| formula | case | method | remark | ΔE(Ba, middle → segregated site), negative if favorable [eV per Ba] |
|---|---|---|---|---|
| a free-standing (110) film of 6 cation layers cut from rutile (P42/mnm) TiO2 | 2×1 cell, bare, doped with 1 Ba for Ti and 1 O vacancy per 38 Å² cell, dopants in the second cation layer | r2SCAN+rVV10 | this method missed its lab check | -0.721 |
| unsupported 6-cation-layer HfO₂ (001) slab cleaved from the monoclinic P21/c phase | 2 × 1 lateral supercell, no passivation, Ba_Hf ×1 and V_O ×1 per 53 Å² cell, dopants in the outermost cation plane | one-shot HSE06 on r2SCAN+rVV10 orbitals and geometries | the same calculation in r2SCAN+rVV10 missed its lab check; includes a lasting rearrangement of the host | -3.961 |